Computed values

- Cu2 O4 Si1 Zn1 (C2/m, monoclinic), S at the O position (4-fold site), 1 in 16: r²SCAN+rVV10 ΔE_sub 3.7 eV
- Ag1 Cl6 Cs2 Ga1 (Fm-3m, cubic), (110) surface, 7.2 Å film: LDA E_vac − E_VBM 6.7 eV
- Ag1 Ca2 (P-62m, hexagonal), (10-10) surface, 7.1 Å film: GAM (remark: doubtful) near-Fermi-level density of states (DOS, window half-width ≈ 0.2 eV) 0.940 states/eV per atom
- Ra2AsI (R-3m), (11-20) surface, 9.8 Å film: HSE E_vac − E_VBM 3.3 eV
- Ba1 I1 S1 (C2/m, monoclinic): PET-OMat-S (machine-learned potential) lowest optical phonon frequency at Γ (imaginary shown as negative) 47.32 1/cm
- C4 Ta1 Ti4 V3 (R3m, rhombohedral), Zr at the Ti position (site 2 of 2), 1 in 8: vdW-DF-C09 (remark: doubtful: it includes the strain energy of another functional's geometry) ΔE_sub 0.3 eV
- ordered Mg0.5Hg0.5S (Cm, monoclinic): SCAN+rVV10 average electron effective mass 0.19 m_0
- Co5 Fe2 Si1 (Pbam, orthorhombic), (100) surface, 9.6 Å film: GGA-PBEsol net magnetization 1.4 μB/atom
- Pd4Au2Cu5 (C2/m): r²SCAN+SOC (remark: doubtful: it includes the strain energy of another functional's geometry) enthalpy of formation -0.1 eV atom⁻¹
- Br3 Cl3 Rb2 Zr1 (Fmm2, orthorhombic): HSE calculated E_gap 4.1 eV
- Pt7 Si2 Zr1 (I4/mmm, tetragonal), (100) surface, 7.9 Å film: MACE-MPA-0 (machine-learned potential) γ_surf 1.8 J m⁻²
- Ga5PAs3Sb (Cm), (010) surface, 6.0 Å film: r²SCAN E_vac − E_VBM 5.2 eV
- MgZnSe2 (Pmc21), As substituting for Se (site 2 of 2), 1 in 16: r²SCAN lattice parameter a 4.050 Å, cell parameter along the b axis 7.187 Å, c-axis lattice parameter 6.752 Å, average of the 4 shortest interatomic distances from the doping site 2.532 Å, ΔV/V (per-atom volumes) 0.195 %
- Ag1 Cs1 F6 Zr1 (P312, trigonal), neutral Cs vacancy defect, 54-atom cell, from the pure elements: SevenNet-l3i5 (machine-learned potential) defect formation enthalpy ΔH_f 4.4 eV
- Fe1 Mn1 Si4 (P4/mmm, tetragonal): GGA-PBEsol near-Fermi-level density of states (DOS, window half-width ≈ 0.4 eV) 0.543 states/eV per atom, spin polarization around the Fermi energy -6.50 %, maximum site-projected spin moment 0.214 μB
- ordered In0.6Ga0.4Te (C2/m, monoclinic): WC near-Fermi-level density of states (DOS, window half-width ≈ 0.4 eV) 0.425 states/eV per atom